Calculated properties

* β-carborundum, barium dopant on a silicon site, charge +2, 4 unpaired electrons: HSE06 (partly with r2SCAN force constants) + T-matrix (remark: not checked against measurements; the defect's scattering is probably a little low; a weak resonance can come from the cell's size; leaves out scattering by the defect's spin or reorientation) resonant phonon-scattering frequency 3.0 THz